Simulation summary

(101) surface of α-cristobalite SiO2 with 4.9 Q³ silanols/nm², band of the O-H stretch of weakly hydrogen-bonded OH bonded to Si (the higher in wavenumber of 2 such; 2 modes per cell) at the reacting site before the step Zr-O-H* + HfCl4 → Zr-O-HfCl3* + HCl (earlier: ZrCl4 binds at O-H and loses Cl as HCl, then H2O replaces the grafted group's Cl with OH, releasing HCl (three times)), slab model with a cell area of 1.6 nm² | PBEsol (remark: not checked against measurements) | IR band intensity per simulation cell (electric field along the surface normal) 13 km/mol